Within r²SCAN+rVV10, an N atom (bonded to 2 C and Mo) of intact adsorbed Mo(NtBu)2(NMe2)2 on amorphous SiO2 with 4.1 F per nm² (coverage 0.69 per nm²) (remark: one small patch, and a learned potential made the glass; the surface is metastable, as it has a lower form) is found to have a distance from N to its nearest bonded C neighbour of 1.45 Å, a largest bonded N–C distance of 1.46 Å, a bond length d(N-Mo) of 1.95 Å and a perpendicular height above the outermost heavy atom of the adsorbate-free substrate of 0.2 Å.